DFT results

## amorphous InGaZnO$_4$ generated with a cooling rate of 270 K/ps, O atom (bonded to 3 In at 2.07 to 2.14 Å), melt-quench model no. 2, without defects
r2SCAN results
remark: such values missed their lab check; a learned potential made the glass
quadrupole coupling C_Q of ¹⁷O: 5.44 MHz
field-gradient asymmetry η: 0.17